Calculations on an O atom (in C7H6O; bonded to C, and to Si of the surface) of reacted benzaldehyde (inserted into a surface Si-O bond) on surface of dried amorphous SiO₂, with exposed Si atoms under strain and 1.4 free OH per square nanometre (surface concentration Γ = 0.69 nm⁻²) with r2SCAN+rVV10 (remark: one small patch, and a learned potential made the glass; the surface is metastable, as it has a lower form; other products may be lower) yield a bond length O-C of 1.40 Å, a bond length O-Si (to the surface) of 1.63 Å and a height above the adsorbate-free surface's top heavy atom of 0.1 Å.